Computed values

SrCa3Zn2 (P4mm) by OFR2 -> formation energy per atom -0.1 eV/atom
IrB4 (R-3m) by DFT-r2SCAN -> formation energy per atom 0.1 eV/atom
ordered Mg0.5Cd0.5Y (P4mm) by vdW-DF (remark: doubtful: it includes the strain energy of another functional's geometry) -> formation energy per atom -0.2 eV/atom
HfZr2In9 (Fmmm) by DFT-r2SCAN -> formation energy per atom -0.3 eV/atom
Hf2TiC3 (I4/mmm) by BEEF-vdW -> formation energy per atom -0.9 eV/atom
Ir5Ru (P4/mmm) by SevenNet-l3i5 (machine-learned potential) -> formation energy per atom 0.0 eV/atom
Cs2PdPt2Se4 (Fmmm) by DFT-r2SCAN -> formation energy per atom -0.9 eV/atom
AsSb3Sn2Zn2 (C2) by SevenNet-l3i5 (machine-learned potential) -> formation energy per atom -0.1 eV/atom
CsBaAs (P4/nmm) by PET-OMat-S+D3(BJ) (machine-learned potential) -> formation energy per atom -0.7 eV/atom
Sr2ZnSbBi (Cmc21) by DFT-PBEsol -> formation energy per atom -0.8 eV/atom
Cu5Y (F-43m) by DFT-HSE06 (remark: doubtful: it includes the strain energy of another functional's geometry) -> formation energy per atom -0.2 eV/atom
In3Rh2Sn (Fmm2) by BEEF-vdW -> formation energy per atom -0.3 eV/atom
CTi3Zn (P63/mmc) by DFT-PBEsol -> formation energy per atom -0.5 eV/atom
GaLiTiZn (Pmmm) by AM05 -> formation energy per atom -0.3 eV/atom
Ni2PdZn3 (P4/mmm) by MACE-MPA-0 (machine-learned potential) -> formation energy per atom -0.3 eV/atom
Ag3Au2CuSn2 (Amm2) by DFT-r2SCAN -> formation energy per atom 0.0 eV/atom